DFT results

crystal, case, functional, remark, result
amorphous 1:4:1 indium-gallium-zinc oxide, "O atom (neighbours Ga at 1.91 Å (which has 5 O), Zn at 1.92 Å (4 O), In at 2.44 Å (6 O)), melt-quench model no. 3, without defects, 1 eV smearing, energy calibration from the experimental ZnO peak position", r2SCAN with a full core hole, such values missed their lab check; a learned potential made the glass, "oxygen K-edge XAS onset (0.25 Mb cross-section threshold) 531.45 eV; O K-edge XAS intensity-weighted average energy (IWAE, 528–548 eV) 538.55 eV; 1st peak energy in O K-XANES (of 4 peaks) 533.3 eV; O K-edge absorption peak energy (2nd of 4 peaks) 537.6 eV; energy of the 3rd of 4 peaks in the O K-edge XAS spectrum 540.4 eV; oxygen K-edge absorption peak energy (4th of 4 peaks) 544.2 eV"
amorphous InGaZnO4 generated with a cooling rate of 270 K/ps, "O atom (of a hydroxyl; neighbours Ga at 1.93 Å (which has 4 O), Zn at 2.00 Å (4 O), Ga at 2.29 Å (5 O); H at 0.968 Å; 0.97 Å from the defect) at interstitial H (charge +1; as a hydroxyl; nearest metals Ga at 2.5 Å, Zn at 2.5 Å, Ga at 2.7 Å, Ga at 3.4 Å and In at 3.4 Å), convolved with a 1 eV broadening function, energies calibrated on the observed peak of ZnO", LAK with a full core hole on r2SCAN geometries, such values missed their lab check; a learned potential made the glass, "oxygen K-edge XAS onset (0.25 Mb cross-section threshold) 533.53 eV; O K-edge XAS intensity-weighted average energy (IWAE, 528–548 eV) 539.39 eV; 1st peak energy in O K-XANES (of 2 peaks) 537.1 eV; O K-edge absorption peak energy (2nd of 2 peaks) 541.8 eV"
amorphous 5:1:6 indium-gallium-zinc oxide, "O atom (of a hydroxyl; neighbours Zn at 2.01 Å (which has 4 O), Zn at 2.08 Å (4 O), Zn at 2.14 Å (5 O); H at 0.974 Å; 0.97 Å from the defect) at interstitial H (charge +1; as a hydroxyl; nearest metals Zn at 2.5 Å, Zn at 2.5 Å, Zn at 2.5 Å, Zn at 2.6 Å and Zn at 2.8 Å), convolved with a 1 eV broadening function, energies calibrated on the observed peak of ZnO", LAK with a full core hole on r2SCAN geometries, such values missed their lab check; a learned potential made the glass; includes a lasting rearrangement of the glass, "oxygen K-edge XAS onset (0.25 Mb cross-section threshold) 533.83 eV; O K-edge XAS intensity-weighted average energy (IWAE, 528–548 eV) 539.00 eV; O K-edge absorption peak energy (single peak) 537.0 eV"
amorphous Ga-Zn oxide (Ga:Zn = 2:1), "O atom (neighbours Ga at 1.93 Å (which has 4 O), Ga at 2.01 Å (4 O), Zn at 2.10 Å (4 O), Zn at 2.12 Å (4 O); 2.54 Å from the defect) at an O vacancy (charge +2; the missing O was bonded to 2 Ga and 1 Zn; nearest metals Ga at 2.0 Å, Ga at 2.4 Å, Zn at 2.9 Å, Ga at 3.0 Å and Zn at 3.7 Å), 1 eV broadening, energy scale calibrated to ZnO's measured peak", LAK with a full core hole on r2SCAN geometries, such values missed their lab check; a learned potential made the glass; includes a lasting rearrangement of the glass, "oxygen K-edge XAS onset (0.25 Mb cross-section threshold) 532.63 eV; O K-edge XAS intensity-weighted average energy (IWAE, 528–548 eV) 538.29 eV; 1st peak energy in O K-XANES (of 3 peaks) 533.7 eV; O K-edge absorption peak energy (2nd of 3 peaks) 537.1 eV; energy of the 3rd of 3 peaks in the O K-edge XAS spectrum 543.5 eV"